Simulation summary

We ran r2SCAN on YPtZn2 in Cmcm and found that its crystal density is 9.48 g/cm^3, its energy relative to competing phases is 33 meV atom⁻¹, its cohesive energy Ec is 3.97 eV per atom and its density of states at the Fermi level is 0.54 per eV per atom. When orthorhombic cesium rubidium strontium bromide CsRbSr2Br6 in No. 71 is calculated with r2SCAN, the calculated Eg^dir is 5.06 eV. When cubic Au-In-Pb compound AuInPb in No. 216 is calculated with r2SCAN, the crystal density is 10.97 g/cm^3, the cohesive energy Ec is 3.04 eV per atom and the density of states at the Fermi level is 0.38 per eV per atom. We ran r2SCAN+rVV10 on orthorhombic potassium palladium selenide KPd3Se3 in No. 74 and found that its formation energy from the elements is -0.54 eV per atom. When orthorhombic LiVSiO4 in No. 74 is calculated with r2SCAN+U, the maximum atomic magnetic moment μ_max is 1.49 Bohr magnetons, the magnetization is 0.00 T and the E(lowest non-FM order) − E(FM) is -106 meV per magnetic atom. We ran r2SCAN on tetragonal manganese iron germanide Mn6FeGe2 in No. 136 and found that its crystal density is 7.15 g/cm^3, its energy relative to competing phases is 54 meV atom⁻¹, its cohesive energy Ec is 3.61 eV per atom and its density of states at the Fermi level is 0.71 per eV per atom. We ran r2SCAN+rVV10 on orthorhombic hafnium zirconium tin antimonide Hf2Zr3SnSb3 in No. 63 and found that its crystal density is 9.45 g/cm^3, its energy relative to competing phases is 13 meV atom⁻¹, its cohesive energy Ec is 5.49 eV per atom and its density of states at the Fermi level is 0.56 per eV per atom. We ran HSE06 on monoclinic cesium lanthanum copper selenide CsLa2CuSe6 in No. 12 and found that its calculated electronic band gap is 1.50 eV.